Relaxed structures from a DFT study of Be on Ga's site at the threading edge (a-type) dislocation in GaN (P63mc)

They can include metastable forms and reference structures, such as a clean host or a free molecule. Learned potentials proposed many of the starting structures, and made any amorphous part.

The defect in the dipole's cell (BeGa339N340, charge -1), relaxed in r2SCAN:
680
Lattice="27.1075 0 -0.0001 1.6682 27.6389 -0.0003 0 0 10.3674" pbc="T T T"
Ga 19.482 0.19 0.001
Ga 22.839 0.231 0.001
Ga 16.125 0.278 0.001
Ga 26.237 0.38 0.001
Ga 12.725 0.474 0.002
Ga 2.54 0.554 0.002
Ga 5.944 0.693 0.002
Ga 9.319 0.664 0.002
Ga 17.842 2.937 -0.001
Ga 21.155 2.91 -0.001
Ga 14.502 3.056 -0.001
Ga 11.1 3.263 -0.001
Ga 7.638 3.456 0.001
Ga 11.923 8.757 -0.001
Ga 1.446 17.229 0
Ga 4.512 17.375 0.001
Ga 7.615 17.425 0.001
Ga 10.717 17.376 0.001
Ga 23.821 19.728 0.001
Ga 26.854 19.939 0
Ga 15.451 19.955 -0.001
Ga 2.865 20.085 0.001
Ga 12.348 20.098 0.001
Ga 6.027 20.167 0.001
Ga 9.198 20.172 0.001
Ga 21.136 22.294 0.034
Ga 17.588 22.535 -0.001
Ga 24.712 22.526 -0.001
Ga 4.325 22.85 0
Ga 7.616 22.905 0
Ga 10.898 22.874 -0.001
Ga 19.444 25.12 0.003
Ga 22.843 25.101 0.004
Ga 16.022 25.33 0.001
Ga 26.276 25.28 0.002
Ga 2.574 25.457 0.001
Ga 12.63 25.526 0.001
Ga 5.946 25.587 0.001
Ga 9.285 25.615 0.001
Ga 21.103 19.037 0.126
N 19.669 16.706 1.761
N 18.025 8.426 1.946
N 21.158 8.382 1.945
N 24.296 8.434 1.946
N 14.929 8.563 1.947
N 27.402 8.577 1.946
N 3.316 8.802 1.938
N 11.912 8.776 1.941
N 6.133 9.198 1.89
N 9.094 9.174 1.894
N 19.625 11.174 1.934
N 22.692 11.178 1.934
N 16.584 11.307 1.937
N 25.738 11.308 1.938
N 1.623 11.54 1.939
N 13.595 11.529 1.94
N 4.559 11.833 1.925
N 10.665 11.817 1.926
N 7.617 11.943 1.921
N 21.155 13.918 1.912
N 18.142 14.026 1.919
N 24.174 14.025 1.927
N 15.174 14.287 1.936
N 27.145 14.285 1.938
N 3.017 14.528 1.937
N 12.2 14.522 1.937
N 6.07 14.661 1.936
N 9.157 14.659 1.936
N 22.64 16.705 1.903
N 16.749 17.041 1.928
N 25.559 17.024 1.934
N 1.45 17.247 1.941
N 13.763 17.252 1.939
N 4.51 17.386 1.943
N 7.613 17.433 1.943
N 10.711 17.389 1.942
N 21.146 19.475 1.896
N 18.416 19.765 1.918
N 23.884 19.758 1.93
N 15.421 19.974 1.939
N 26.883 19.951 1.939
N 2.877 20.087 1.946
N 12.335 20.106 1.946
N 6.029 20.166 1.949
N 9.193 20.172 1.949
N 19.483 0.17 1.968
N 22.838 0.205 1.967
N 16.128 0.255 1.969
N 26.237 0.347 1.965
N 12.727 0.446 1.969
N 2.539 0.52 1.966
N 9.319 0.642 1.973
N 5.944 0.67 1.972
N 17.842 2.917 1.963
N 21.155 2.89 1.962
N 24.485 2.95 1.962
N 14.501 3.032 1.966
N 0.752 3.087 1.964
N 11.1 3.232 1.971
N 4.171 3.274 1.97
N 7.638 3.445 1.984
N 19.528 5.625 1.957
N 22.788 5.633 1.956
N 16.265 5.697 1.959
N 26.069 5.719 1.959
N 12.964 5.848 1.965
N 2.287 5.88 1.963
N 9.562 6.119 1.977
N 5.704 6.153 1.975
N 21.145 22.308 1.997
N 17.575 22.528 1.965
N 24.724 22.505 1.964
N 14.192 22.743 1.959
N 28.117 22.698 1.957
N 4.329 22.833 1.957
N 7.615 22.891 1.958
N 10.892 22.862 1.958
N 19.445 25.106 1.975
N 22.847 25.085 1.974
N 26.279 25.25 1.966
N 16.02 25.307 1.967
N 2.575 25.426 1.963
N 12.629 25.505 1.966
N 5.945 25.563 1.964
N 9.284 25.595 1.966
Ga 21.113 15.744 2.518
Ga 18.164 15.867 2.522
Ga 19.697 18.463 2.513
Ga 19.492 2.019 2.592
Ga 16.152 2.104 2.593
Ga 22.828 2.051 2.592
Ga 26.199 2.184 2.594
Ga 12.766 2.291 2.596
Ga 2.496 2.36 2.596
Ga 5.929 2.531 2.599
Ga 9.339 2.503 2.6
Ga 21.158 4.733 2.591
Ga 17.881 4.761 2.591
Ga 24.445 4.791 2.591
Ga 0.661 4.922 2.592
Ga 14.582 4.874 2.592
Ga 4.057 5.113 2.597
Ga 11.209 5.074 2.598
Ga 7.65 5.312 2.637
Ga 16.432 7.539 2.593
Ga 19.577 7.468 2.591
Ga 22.741 7.475 2.591
Ga 25.896 7.558 2.592
Ga 1.898 7.703 2.594
Ga 13.334 7.678 2.595
Ga 4.909 7.915 2.594
Ga 10.32 7.889 2.597
Ga 21.157 10.22 2.587
Ga 18.068 10.267 2.588
Ga 24.248 10.273 2.589
Ga 15.024 10.408 2.59
Ga 27.304 10.418 2.592
Ga 3.192 10.643 2.589
Ga 12.032 10.624 2.59
Ga 6.111 10.988 2.589
Ga 9.114 10.971 2.59
Ga 19.621 13.005 2.577
Ga 22.682 13.007 2.58
Ga 16.597 13.148 2.583
Ga 25.726 13.143 2.587
Ga 1.6 13.385 2.588
Ga 13.619 13.378 2.587
Ga 4.576 13.645 2.591
Ga 10.647 13.633 2.591
Ga 7.614 13.744 2.591
Ga 24.172 15.844 2.578
Ga 15.202 16.134 2.582
Ga 27.122 16.13 2.586
Ga 3.015 16.356 2.591
Ga 12.206 16.352 2.59
Ga 6.072 16.481 2.592
Ga 9.154 16.48 2.592
Ga 22.584 18.503 2.562
Ga 16.855 18.876 2.581
Ga 25.446 18.864 2.584
Ga 1.362 19.081 2.589
Ga 13.844 19.087 2.588
Ga 4.471 19.215 2.591
Ga 10.75 19.218 2.591
Ga 7.613 19.262 2.591
Ga 19.232 21.453 2.569
Ga 23.058 21.458 2.572
Ga 26.487 21.749 2.578
Ga 15.814 21.773 2.577
Ga 2.705 21.91 2.586
Ga 12.51 21.93 2.586
Ga 5.985 21.996 2.589
Ga 9.245 22.003 2.589
Ga 21.141 24.171 2.587
Ga 24.603 24.33 2.587
Ga 17.687 24.357 2.586
Ga 28.022 24.523 2.589
Ga 14.281 24.574 2.589
Ga 4.288 24.665 2.59
Ga 7.619 24.728 2.591
Ga 10.937 24.698 2.591
Ga 22.831 26.942 2.591
Ga 19.461 26.964 2.591
Ga 16.06 27.15 2.592
Ga 26.234 27.086 2.592
Ga 2.536 27.26 2.593
Ga 12.657 27.35 2.593
Ga 5.935 27.407 2.593
Ga 9.294 27.443 2.594
Ga 7.607 8.459 2.721
N 19.669 18.448 4.443
N 21.159 4.747 4.549
N 24.444 4.808 4.549
N 16.438 7.531 4.538
N 19.579 7.466 4.538
N 22.74 7.474 4.538
N 25.889 7.555 4.537
N 1.879 7.692 4.533
N 13.35 7.663 4.535
N 4.872 7.888 4.524
N 10.352 7.861 4.527
N 7.603 8.161 4.514
N 18.062 10.249 4.53
N 21.158 10.206 4.529
N 24.256 10.258 4.531
N 15.013 10.384 4.532
N 27.314 10.398 4.532
N 3.202 10.623 4.53
N 12.02 10.599 4.531
N 6.125 10.945 4.507
N 9.097 10.924 4.51
N 19.612 12.981 4.517
N 22.696 12.983 4.519
N 16.571 13.116 4.523
N 25.748 13.118 4.525
N 1.619 13.362 4.531
N 13.596 13.35 4.53
N 4.591 13.621 4.525
N 10.628 13.607 4.525
N 7.612 13.722 4.521
N 21.147 15.697 4.466
N 18.105 15.818 4.472
N 24.204 15.812 4.511
N 15.176 16.106 4.528
N 27.138 16.107 4.53
N 3.027 16.338 4.533
N 12.188 16.332 4.532
N 6.076 16.468 4.532
N 9.146 16.465 4.532
N 22.626 18.445 4.478
N 25.444 18.845 4.526
N 16.855 18.855 4.524
N 1.363 19.068 4.538
N 13.841 19.074 4.536
N 4.472 19.21 4.54
N 10.747 19.212 4.54
N 7.612 19.259 4.541
N 2.704 21.924 4.55
N 12.51 21.941 4.55
N 5.985 22.008 4.549
N 9.245 22.013 4.549
N 19.492 2.042 4.557
N 16.149 2.129 4.558
N 22.83 2.077 4.556
N 26.201 2.216 4.555
N 12.761 2.322 4.561
N 2.498 2.393 4.56
N 9.335 2.527 4.571
N 5.93 2.555 4.57
N 17.883 4.774 4.55
N 0.656 4.944 4.551
N 14.586 4.891 4.553
N 4.051 5.138 4.561
N 11.21 5.097 4.563
N 7.643 5.323 4.595
N 19.222 21.507 4.56
N 23.071 21.497 4.56
N 15.814 21.788 4.551
N 26.486 21.765 4.552
N 21.141 24.19 4.571
N 17.681 24.397 4.559
N 24.606 24.37 4.558
N 14.277 24.603 4.556
N 28.024 24.556 4.554
N 4.29 24.692 4.554
N 7.62 24.749 4.555
N 10.935 24.72 4.555
N 19.459 26.991 4.563
N 22.832 26.969 4.562
N 26.238 27.122 4.557
N 16.054 27.184 4.56
N 2.54 27.296 4.557
N 5.938 27.436 4.56
N 12.651 27.379 4.561
N 9.293 27.468 4.561
Ga 19.482 0.191 5.185
Ga 22.839 0.231 5.184
Ga 16.124 0.28 5.185
Ga 26.237 0.38 5.185
Ga 12.725 0.475 5.185
Ga 2.54 0.553 5.185
Ga 5.944 0.693 5.185
Ga 9.319 0.664 5.185
Ga 17.842 2.937 5.183
Ga 21.155 2.91 5.183
Ga 24.485 2.975 5.182
Ga 0.75 3.117 5.183
Ga 14.501 3.056 5.183
Ga 4.171 3.308 5.183
Ga 11.099 3.263 5.183
Ga 7.637 3.456 5.185
Ga 19.53 5.637 5.18
Ga 22.786 5.646 5.18
Ga 16.271 5.707 5.179
Ga 26.063 5.733 5.178
Ga 2.279 5.893 5.174
Ga 12.973 5.857 5.176
Ga 9.561 6.143 5.173
Ga 5.706 6.183 5.172
Ga 18.027 8.424 5.181
Ga 21.157 8.383 5.18
Ga 24.293 8.432 5.181
Ga 14.935 8.551 5.183
Ga 27.396 8.565 5.182
Ga 3.306 8.782 5.181
Ga 11.922 8.755 5.183
Ga 6.162 9.143 5.161
Ga 9.061 9.117 5.163
Ga 19.62 11.169 5.177
Ga 22.692 11.17 5.179
Ga 16.577 11.294 5.18
Ga 25.744 11.293 5.181
Ga 1.631 11.52 5.18
Ga 13.588 11.508 5.18
Ga 4.577 11.806 5.178
Ga 10.647 11.789 5.178
Ga 7.616 11.92 5.176
Ga 21.151 13.915 5.17
Ga 18.129 14.021 5.171
Ga 24.183 14.003 5.177
Ga 15.163 14.264 5.177
Ga 27.156 14.265 5.179
Ga 3.031 14.507 5.182
Ga 12.187 14.5 5.181
Ga 6.076 14.647 5.182
Ga 9.151 14.644 5.182
Ga 22.636 16.648 5.168
Ga 19.653 16.658 5.155
Ga 16.757 17.004 5.171
Ga 25.56 17.004 5.178
Ga 1.453 17.229 5.184
Ga 13.761 17.232 5.183
Ga 4.513 17.376 5.185
Ga 7.613 17.426 5.185
Ga 10.709 17.377 5.185
Ga 18.459 19.726 5.177
Ga 23.842 19.728 5.181
Ga 26.859 19.94 5.184
Ga 15.446 19.956 5.181
Ga 2.867 20.086 5.185
Ga 12.347 20.099 5.185
Ga 6.027 20.168 5.185
Ga 9.197 20.173 5.185
Ga 21.133 22.314 5.22
Ga 17.582 22.548 5.184
Ga 24.712 22.527 5.184
Ga 28.108 22.719 5.182
Ga 14.202 22.757 5.182
Ga 4.325 22.85 5.183
Ga 7.616 22.906 5.184
Ga 10.898 22.875 5.183
Ga 19.442 25.125 5.188
Ga 22.845 25.104 5.188
Ga 16.02 25.333 5.185
Ga 26.276 25.28 5.186
Ga 2.574 25.457 5.185
Ga 12.63 25.526 5.184
Ga 5.946 25.587 5.184
Ga 9.285 25.615 5.185
Ga 21.136 19.151 5.312
N 26.236 0.347 7.149
N 17.842 2.917 7.147
N 21.155 2.89 7.146
N 14.502 3.032 7.149
N 24.485 2.95 7.146
N 0.752 3.087 7.148
N 19.528 5.626 7.14
N 22.788 5.634 7.14
N 16.265 5.697 7.143
N 26.068 5.72 7.143
N 12.965 5.848 7.149
N 2.287 5.88 7.147
N 18.025 8.428 7.13
N 21.158 8.383 7.129
N 24.295 8.436 7.13
N 14.93 8.564 7.131
N 27.402 8.577 7.13
N 3.316 8.802 7.122
N 11.912 8.777 7.125
N 6.133 9.198 7.074
N 9.094 9.174 7.077
N 19.625 11.177 7.115
N 22.69 11.18 7.119
N 16.586 11.31 7.122
N 25.737 11.309 7.122
N 1.623 11.54 7.123
N 13.596 11.529 7.123
N 4.559 11.833 7.109
N 10.666 11.817 7.11
N 7.617 11.943 7.105
N 21.154 13.935 7.102
N 18.144 14.045 7.107
N 24.173 14.025 7.109
N 15.174 14.286 7.119
N 27.144 14.286 7.122
N 3.017 14.528 7.121
N 12.201 14.522 7.12
N 6.07 14.661 7.119
N 9.157 14.659 7.119
N 19.672 16.71 7.056
N 22.624 16.695 7.089
N 16.764 17.03 7.114
N 25.555 17.024 7.119
N 1.448 17.246 7.125
N 13.767 17.252 7.125
N 4.51 17.385 7.127
N 7.613 17.433 7.127
N 10.713 17.388 7.127
N 21.14 19.471 7.103
N 18.423 19.759 7.108
N 23.884 19.757 7.109
N 15.423 19.973 7.12
N 26.882 19.95 7.123
N 2.876 20.087 7.13
N 12.336 20.105 7.13
N 6.029 20.165 7.133
N 9.193 20.172 7.133
N 17.574 22.528 7.148
N 24.725 22.505 7.147
N 14.192 22.742 7.142
N 28.117 22.698 7.141
N 4.329 22.832 7.141
N 7.615 22.891 7.142
N 10.892 22.862 7.142
N 26.279 25.25 7.149
N 2.575 25.426 7.146
N 12.629 25.505 7.149
N 5.945 25.563 7.148
N 9.284 25.595 7.149
N 19.483 0.17 7.152
N 22.838 0.205 7.151
N 16.128 0.255 7.152
N 12.727 0.446 7.153
N 2.539 0.52 7.15
N 9.32 0.642 7.157
N 5.944 0.67 7.156
N 11.1 3.232 7.155
N 4.171 3.274 7.153
N 7.638 3.445 7.168
N 9.562 6.119 7.161
N 5.704 6.153 7.158
N 21.144 22.31 7.179
N 19.445 25.105 7.159
N 22.847 25.085 7.158
N 16.02 25.307 7.151
Ga 22.589 18.498 7.745
Ga 19.492 2.019 7.776
Ga 16.152 2.104 7.777
Ga 22.828 2.051 7.776
Ga 26.199 2.184 7.777
Ga 12.766 2.291 7.78
Ga 2.496 2.36 7.78
Ga 5.929 2.531 7.783
Ga 9.339 2.503 7.783
Ga 21.158 4.734 7.775
Ga 17.881 4.761 7.775
Ga 24.445 4.791 7.775
Ga 0.661 4.923 7.776
Ga 14.582 4.875 7.776
Ga 4.057 5.113 7.78
Ga 11.209 5.074 7.782
Ga 7.65 5.312 7.821
Ga 16.432 7.539 7.777
Ga 19.577 7.469 7.775
Ga 22.741 7.476 7.775
Ga 25.895 7.559 7.777
Ga 1.898 7.704 7.778
Ga 13.334 7.678 7.779
Ga 4.909 7.915 7.778
Ga 10.32 7.889 7.781
Ga 21.156 10.221 7.772
Ga 18.07 10.268 7.774
Ga 24.247 10.274 7.775
Ga 15.025 10.41 7.776
Ga 27.304 10.418 7.776
Ga 3.192 10.644 7.773
Ga 12.033 10.624 7.774
Ga 6.111 10.988 7.773
Ga 9.114 10.971 7.774
Ga 19.621 13.007 7.763
Ga 22.68 13.01 7.768
Ga 25.724 13.143 7.772
Ga 16.6 13.152 7.771
Ga 1.599 13.386 7.772
Ga 13.62 13.379 7.772
Ga 4.575 13.645 7.775
Ga 10.648 13.633 7.775
Ga 7.614 13.744 7.775
Ga 21.124 15.74 7.806
Ga 24.168 15.843 7.764
Ga 18.157 15.865 7.812
Ga 15.206 16.133 7.772
Ga 27.12 16.13 7.772
Ga 3.013 16.355 7.775
Ga 12.208 16.352 7.776
Ga 6.072 16.481 7.776
Ga 9.155 16.479 7.777
Ga 19.701 18.484 7.788
Ga 16.855 18.874 7.765
Ga 25.445 18.866 7.774
Ga 1.362 19.08 7.774
Ga 13.846 19.088 7.774
Ga 4.471 19.215 7.775
Ga 10.75 19.219 7.775
Ga 7.613 19.262 7.775
Ga 19.23 21.458 7.759
Ga 23.061 21.458 7.76
Ga 26.488 21.75 7.763
Ga 15.813 21.772 7.763
Ga 2.705 21.91 7.77
Ga 12.509 21.93 7.77
Ga 5.985 21.996 7.773
Ga 9.245 22.003 7.773
Ga 21.142 24.172 7.775
Ga 24.604 24.33 7.772
Ga 17.686 24.357 7.773
Ga 28.022 24.523 7.773
Ga 14.281 24.573 7.773
Ga 4.288 24.665 7.774
Ga 7.619 24.728 7.775
Ga 10.937 24.698 7.775
Ga 22.831 26.942 7.776
Ga 19.461 26.964 7.776
Ga 16.06 27.15 7.777
Ga 26.234 27.086 7.776
Ga 2.536 27.26 7.777
Ga 12.657 27.35 7.777
Ga 5.935 27.407 7.777
Ga 9.294 27.443 7.778
Ga 7.607 8.46 7.905
N 19.492 2.041 9.741
N 16.149 2.128 9.742
N 22.83 2.076 9.739
N 26.201 2.216 9.739
N 12.762 2.321 9.745
N 2.497 2.393 9.744
N 21.159 4.747 9.733
N 17.883 4.774 9.734
N 24.444 4.808 9.733
N 0.655 4.945 9.735
N 14.586 4.891 9.737
N 4.051 5.139 9.744
N 11.211 5.098 9.747
N 16.438 7.532 9.722
N 19.579 7.466 9.722
N 22.74 7.475 9.722
N 25.888 7.557 9.721
N 1.879 7.692 9.717
N 13.352 7.665 9.719
N 4.872 7.888 9.707
N 10.353 7.861 9.711
N 7.604 8.162 9.698
N 21.157 10.207 9.713
N 18.063 10.25 9.714
N 24.25 10.263 9.716
N 15.019 10.39 9.717
N 27.312 10.399 9.716
N 3.201 10.623 9.713
N 12.023 10.601 9.715
N 6.126 10.945 9.691
N 9.098 10.925 9.694
N 19.613 12.978 9.695
N 22.68 12.998 9.704
N 16.59 13.132 9.708
N 25.742 13.12 9.71
N 1.616 13.363 9.715
N 13.605 13.354 9.715
N 4.59 13.622 9.708
N 10.632 13.608 9.709
N 7.614 13.723 9.705
N 21.04 15.757 9.723
N 24.18 15.814 9.695
N 18.223 15.868 9.728
N 15.213 16.114 9.714
N 27.126 16.109 9.715
N 3.023 16.338 9.717
N 12.202 16.334 9.718
N 6.076 16.468 9.716
N 9.151 16.466 9.717
N 19.63 18.317 9.685
N 22.631 18.438 9.652
N 25.435 18.849 9.713
N 16.852 18.861 9.701
N 1.36 19.068 9.722
N 13.844 19.075 9.721
N 4.471 19.21 9.724
N 10.748 19.212 9.724
N 7.613 19.258 9.724
N 19.228 21.492 9.743
N 23.075 21.502 9.744
N 15.814 21.788 9.735
N 26.487 21.766 9.735
N 2.704 21.923 9.734
N 12.51 21.94 9.734
N 5.985 22.007 9.733
N 9.246 22.013 9.733
N 17.684 24.39 9.744
N 24.607 24.37 9.742
N 14.277 24.602 9.739
N 28.024 24.556 9.738
N 4.29 24.692 9.738
N 7.62 24.749 9.738
N 10.935 24.72 9.739
N 19.459 26.989 9.747
N 22.832 26.967 9.746
N 26.238 27.123 9.741
N 16.054 27.182 9.744
N 2.54 27.296 9.741
N 5.938 27.436 9.744
N 12.651 27.379 9.745
N 9.293 27.468 9.745
N 9.335 2.527 9.754
N 5.93 2.555 9.754
N 7.643 5.324 9.779
N 21.141 24.183 9.757
Ga 6.162 9.143 10.345
Ga 9.062 9.117 10.347
Ga 21.127 13.955 10.346
Ga 18.156 14.062 10.35
Be 19.642 16.634 10.325
Ga 22.591 16.638 10.348
Ga 24.485 2.975 10.366
Ga 0.75 3.118 10.366
Ga 4.17 3.308 10.366
Ga 19.53 5.638 10.364
Ga 22.786 5.647 10.364
Ga 16.271 5.708 10.363
Ga 26.062 5.734 10.362
Ga 2.279 5.893 10.358
Ga 12.974 5.859 10.359
Ga 9.562 6.144 10.357
Ga 5.706 6.183 10.355
Ga 18.027 8.426 10.364
Ga 21.157 8.385 10.364
Ga 24.291 8.435 10.364
Ga 14.938 8.555 10.366
Ga 27.395 8.566 10.366
Ga 3.306 8.782 10.365
Ga 19.621 11.176 10.36
Ga 22.685 11.182 10.361
Ga 16.585 11.307 10.362
Ga 25.741 11.296 10.365
Ga 1.629 11.521 10.364
Ga 13.592 11.511 10.363
Ga 4.577 11.807 10.361
Ga 10.649 11.79 10.361
Ga 7.617 11.92 10.36
Ga 24.174 14.007 10.361
Ga 15.177 14.272 10.359
Ga 27.152 14.267 10.362
Ga 3.03 14.508 10.366
Ga 12.193 14.501 10.365
Ga 6.076 14.647 10.366
Ga 9.154 14.644 10.366
Ga 16.828 17.008 10.352
Ga 25.54 17.005 10.36
Ga 13.785 17.23 10.365
Ga 18.477 19.685 10.353
Ga 28.107 22.719 10.366
Ga 14.203 22.756 10.365
